Simulation summary

Q: What does GGA-PBEsol give for Y₂OSeF₂ (space group R3̄m, no. 166) (remark: without LO-TO splitting)?
A: The highest optical phonon frequency at Γ is 541 1/cm.